| compound | space group | method | calculated E_gap [eV] | lab value |
|---|---|---|---|---|
| B8 BeSe | - | r²SCAN+rVV10 | 0.74 | BeSe (F-43m): band gap = 4.2 eV |
| Ru4ThAs10P2 | C2/m | DFT-PBEsol | 0.18 | - |